## thermal ALD of Mo on Mo(110) from MoCl4, then O2, doses: 10 Pa for 2 s then 100 Pa for 10 s, with 5 s purges
a mean-field microkinetic model on rev-vdW-DF2 (worse than guessing on published processes) results
remark: this model missed its lab check; saturation is unsure, as dense layers rebuild the surface; no growth of Mo, with solid MoO2 favoured; that may be false, as this functional puts deposition too far uphill
net areal density of Mo atoms added per cycle at 100 °C: 0.00 atoms/nm²
net areal density of Mo atoms added per cycle at 200 °C: 0.00 atoms/nm²
net areal density of Mo atoms added per cycle at 300 °C: 0.00 atoms/nm²
net areal density of Mo atoms added per cycle at 400 °C: 0.00 atoms/nm²